Relaxed structures from a DFT study of these cases:
- Nb in place of one W atom 1.2 Å below the Si-terminated tetragonal WSi2(112) surface
- Nb in place of one W atom 3.1 Å below the Si-terminated tetragonal WSi2(112) surface
- Nb in place of one W atom 5.1 Å below the Si-terminated tetragonal WSi2(112) surface

They can include metastable forms, forms that only their symmetry keeps from distorting, and reference structures, such as a clean host or a free molecule. Many lattices were held, and may come from another functional. Learned potentials proposed many of the starting structures, and made any amorphous part.

A slab (1 Nb, 48 Si and 19 W atoms), relaxed in rev-vdW-DF2 with the first 20 atoms held:
68
Lattice="9.1245 0 0 -4.5622 9.0855 0 0 0 24" pbc="T T F"
Si 2.281 3.577 5.5
Si 6.843 3.577 5.5
Si -2.281 8.12 5.5
Si 2.281 8.12 5.5
Si 0 2.423 6.17
Si 4.562 2.423 6.17
Si 0 6.966 6.17
Si 4.562 6.966 6.17
W 2.281 1.302 6.821
W 6.843 1.302 6.821
W -2.281 5.844 6.821
W 2.281 5.844 6.821
Si 0 0.18 7.473
Si 4.562 0.18 7.473
Si 0 4.723 7.473
Si 4.562 4.723 7.473
Si 2.281 3.569 8.143
Si 6.843 3.569 8.143
Si -2.281 8.111 8.143
Si 2.281 8.111 8.143
W -0.001 2.438 8.81
W 4.563 2.438 8.809
W 0 6.98 8.81
W 4.561 6.98 8.81
Si 2.28 1.302 9.418
Si 6.842 1.3 9.419
Si -2.282 5.843 9.417
Si 2.281 5.845 9.426
Si 0.002 0.156 10.109
Si 4.563 0.156 10.108
Si 0.003 4.702 10.115
Si 4.562 4.701 10.115
W 2.281 3.57 10.756
W 6.843 3.57 10.759
W -2.282 8.111 10.751
W 2.281 8.113 10.762
Si 0.003 2.447 11.464
Si 4.56 2.445 11.463
Si 0.005 6.989 11.467
Si 4.559 6.988 11.467
Si 2.281 1.298 12.096
Si 6.843 1.288 12.093
Si -2.279 5.839 12.092
Si 2.282 5.834 12.128
W 0 0.163 12.725
W 4.562 0.162 12.725
W 0.003 4.704 12.734
W 4.564 4.702 12.738
Si 6.846 3.55 13.34
Si -2.276 8.089 13.331
Si 2.284 3.555 13.357
Si 2.284 8.086 13.371
Si -0.004 2.462 14.254
Si 4.559 2.463 14.255
Si -0.011 7.007 14.27
Si 4.558 7.002 14.261
W 2.282 1.255 14.65
W 6.848 1.265 14.645
W -2.273 5.811 14.641
Nb 2.288 5.79 14.781
Si -0.033 0.188 15.343
Si 4.522 0.201 15.345
Si -0.053 4.698 15.369
Si 4.596 4.702 15.381
Si 6.76 3.479 15.835
Si -2.473 8.014 15.823
Si 2.18 3.415 15.866
Si 2.074 8.093 15.891

A slab (1 Nb, 48 Si and 19 W atoms), relaxed in rev-vdW-DF2 with the first 20 atoms held:
68
Lattice="9.1245 0 0 -4.5622 9.0855 0 0 0 24" pbc="T T F"
Si 2.281 3.577 5.5
Si 6.843 3.577 5.5
Si -2.281 8.12 5.5
Si 2.281 8.12 5.5
Si 0 2.423 6.17
Si 4.562 2.423 6.17
Si 0 6.966 6.17
Si 4.562 6.966 6.17
W 2.281 1.302 6.821
W 6.843 1.302 6.821
W -2.281 5.844 6.821
W 2.281 5.844 6.821
Si 0 0.18 7.473
Si 4.562 0.18 7.473
Si 0 4.723 7.473
Si 4.562 4.723 7.473
Si 2.281 3.569 8.143
Si 6.843 3.569 8.143
Si -2.281 8.111 8.143
Si 2.281 8.111 8.143
W -0.001 2.435 8.805
W 4.562 2.439 8.815
W -0.001 6.983 8.808
W 4.562 6.979 8.813
Si 2.279 1.3 9.418
Si 6.844 1.301 9.419
Si -2.281 5.843 9.42
Si 2.28 5.843 9.419
Si 0.001 0.158 10.11
Si 4.563 0.155 10.114
Si 0.001 4.695 10.111
Si 4.564 4.702 10.118
W 2.281 3.567 10.761
W 6.842 3.568 10.761
W -2.287 8.115 10.759
W 2.286 8.116 10.758
Si 0 2.432 11.45
Si 4.564 2.445 11.47
Si 0.001 6.99 11.459
Si 4.563 6.985 11.467
Si 2.279 1.29 12.101
Si 6.842 1.292 12.102
Si -2.286 5.841 12.108
Si 2.289 5.843 12.108
W -0.001 0.153 12.731
W 4.562 0.167 12.733
W 4.563 4.7 12.749
Nb 0.001 4.709 12.783
Si 2.311 3.546 13.344
Si 6.83 3.547 13.357
Si -2.281 8.092 13.355
Si 2.285 8.092 13.354
Si -0.023 2.442 14.234
Si 4.548 2.455 14.249
Si -0.01 7.015 14.273
Si 4.552 7.011 14.26
W 6.84 1.248 14.668
W 2.292 1.251 14.668
W -2.286 5.807 14.68
W 2.298 5.81 14.677
Si -0.034 0.187 15.358
Si 4.53 0.186 15.359
Si 4.525 4.743 15.384
Si -0.05 4.764 15.454
Si 1.991 3.461 15.814
Si 6.603 3.455 15.848
Si -2.477 8.019 15.868
Si 2.063 8.008 15.867

A slab (1 Nb, 48 Si and 19 W atoms), relaxed in rev-vdW-DF2 with the first 20 atoms held:
68
Lattice="9.1245 0 0 -4.5622 9.0855 0 0 0 24" pbc="T T F"
Si 2.281 3.577 5.5
Si 6.843 3.577 5.5
Si -2.281 8.12 5.5
Si 2.281 8.12 5.5
Si 0 2.423 6.17
Si 4.562 2.423 6.17
Si 0 6.966 6.17
Si 4.562 6.966 6.17
W 2.281 1.302 6.821
W 6.843 1.302 6.821
W -2.281 5.844 6.821
W 2.281 5.844 6.821
Si 0 0.18 7.473
Si 4.562 0.18 7.473
Si 0 4.723 7.473
Si 4.562 4.723 7.473
Si 2.281 3.569 8.143
Si 6.843 3.569 8.143
Si -2.281 8.111 8.143
Si 2.281 8.111 8.143
W 0.004 2.442 8.809
W 4.558 2.442 8.808
W -0.007 6.975 8.809
W 4.569 6.976 8.809
Si 2.281 1.299 9.422
Si 6.843 1.306 9.42
Si -2.281 5.843 9.427
Si 2.281 5.831 9.413
Si 0.013 0.16 10.115
Si 4.556 0.16 10.115
Si 0.003 4.698 10.118
Si 4.565 4.698 10.118
W 2.282 3.562 10.765
W 6.845 3.573 10.767
W -2.28 8.11 10.766
Nb 2.283 8.109 10.771
Si 0.003 2.443 11.466
Si 4.564 2.443 11.466
Si -0.006 6.981 11.471
Si 4.573 6.981 11.472
Si 2.285 1.291 12.105
Si 6.847 1.303 12.122
Si -2.278 5.835 12.106
Si 2.285 5.829 12.121
W 0.008 0.163 12.748
W 4.561 0.163 12.749
W -0.001 4.695 12.748
W 4.57 4.694 12.748
Si 2.288 3.546 13.356
Si 6.851 3.549 13.361
Si -2.274 8.089 13.356
Si 2.291 8.094 13.374
Si -0.003 2.462 14.262
Si 4.562 2.461 14.258
Si -0.007 6.999 14.265
Si 4.562 7.001 14.27
W 2.291 1.259 14.669
W 6.853 1.265 14.682
W -2.271 5.803 14.669
W 2.291 5.79 14.684
Si -0.021 0.189 15.377
Si 4.535 0.189 15.375
Si -0.024 4.722 15.374
Si 4.543 4.723 15.374
Si 2.116 3.465 15.872
Si 6.673 3.474 15.879
Si -2.467 8.008 15.872
Si 2.087 8.007 15.859
